DFT results

DFT (r2SCAN) gives Rh2MgSc (space group Fm-3m) a net magnetic moment μ of 0.00 μB per atom. r²SCAN+rVV10 predicts that TiHfCl4 (space group Pmmn) has a net magnetic moment μ of 0.00 μB per atom. hybrid DFT (HSE06) predicts that MgLa2GeO6 (space group R-3) has a net magnetic moment μ of 0.00 μB per atom. DFT (r2SCAN) predicts that BeLuF5 (space group I2_12_12_1) has a net magnetic moment μ of 0.00 μB per atom. r²SCAN+rVV10 gives WK3OHS4 (space group Pmn2_1) a net magnetic moment μ of 0.00 μB per atom. r²SCAN+rVV10 gives ZnBiF6 (space group R-3) a net magnetic moment μ of 0.00 μB per atom. DFT (r2SCAN) predicts that Pd2La2GeAs (space group P-6m2) has a net magnetic moment μ of 0.00 μB per atom. DFT (r2SCAN) gives ZnHg6Zr (space group Fm-3m) a net magnetic moment μ of 0.00 μB per atom. DFT (r2SCAN) gives Zr4ON4 (space group I4/m) a net magnetic moment μ of 0.00 μB per atom. r²SCAN+D4 gives uranic oxide (space group Pm-3m) a net magnetic moment μ of 0.00 μB per atom. DFT (LDA) gives cobalt ditelluride (space group Pnnm) a net magnetic moment μ of 0.00 μB per atom. DFT (r2SCAN) gives DyBi2O4I (space group P4/mmm) (remark: 4f moments left out) a net magnetic moment μ of 0.00 μB per atom. r²SCAN+rVV10 gives Li2In2GeSe6 (space group Cc) a net magnetic moment μ of 0.00 μB per atom. DFT (r2SCAN) gives Ru7Sc4Ge6 (space group Im-3m) a net magnetic moment μ of 0.00 μB per atom. r²SCAN+rVV10 gives Hg7Sb2 (space group R-3) a net magnetic moment μ of 0.00 μB per atom. hybrid DFT (HSE06) gives RbNaPb2O3 (space group R32) a net magnetic moment μ of 0.00 μB per atom. r²SCAN+rVV10 predicts that Ba2HgAs2 (space group Pmm2) has a net magnetic moment μ of 0.00 μB per atom. r²SCAN+D4 gives Bi2CdO4 (space group C2/m) a net magnetic moment μ of 0.00 μB per atom. r²SCAN+U predicts that VNiCs2I6 (space group Fm-3m) has a net magnetic moment μ of 0.50 μB per atom. DFT-PBEsol predicts that NiSi4 (space group R3m) has a net magnetic moment μ of 0.00 μB per atom. DFT (r2SCAN) gives Pb5Ba3S8 (space group R3m) a net magnetic moment μ of 0.00 μB per atom. r²SCAN+U gives calcite-type iron(III) borate a net magnetic moment μ of 0.00 μB per atom. DFT (r2SCAN) predicts that Sc3CaO4 (space group Pm-3m) has a net magnetic moment μ of 0.00 μB per atom. DFT (r2SCAN) predicts that LaInTe2 (space group R-3m) has a net magnetic moment μ of 0.00 μB per atom. optB86b-vdW gives NbTaNaSe4 (space group P3m1) a net magnetic moment μ of 0.00 μB per atom. r²SCAN+rVV10 gives NaMg2AgP (space group P4/nmm) a net magnetic moment μ of 0.00 μB per atom. r²SCAN+rVV10 predicts that strontium zinc oxysulfide (space group P6_3mc) has a net magnetic moment μ of 0.00 μB per atom. r²SCAN+rVV10 gives ScAg2YF12 (space group P-1) a net magnetic moment μ of 0.00 μB per atom. r²SCAN+rVV10 predicts that calcium dibromide (space group Pbcn) has a net magnetic moment μ of 0.00 μB per atom. DFT (r2SCAN) gives potassium chlorate(V) (space group Pnma) a net magnetic moment μ of 0.00 μB per atom. DFT (r2SCAN) gives UBaO2Br6 (space group P-1) a net magnetic moment μ of 0.00 μB per atom. DFT (r2SCAN) gives CeFeSi2 (space group P21/m) a net magnetic moment μ of 0.00 μB per atom.